Computed values

Crystal & Symmetry & Theory & Remark & Result \\
\hline
ordered CaSe0.5S0.5 & R-3m, No. 166 & r2SCAN & - & isochoric specific heat capacity (298 K) 0.489 J g⁻¹ K⁻¹ \\
Sr2CaBiN & P4/mmm & r2SCAN+rVV10 & without LO-TO splitting & ω_max(Γ) 277 cm-1 \\
Cs2LiAsO4 & Cmc2_1, No. 36 & r2SCAN & - & powder d_eff 1.10 pm/V; maximum SHG coefficient d for parallel pump and harmonic polarizations 1.56 pm/V; Miller's delta 0.204 pm/V \\
perovskite SrIrO3 & - & r2SCAN & - & mean onsite force constant of the strontium atoms 129 N/m; mean onsite force constant of the iridium atoms 462 N/m; mean onsite force constant of the oxygen atoms 165 N/m \\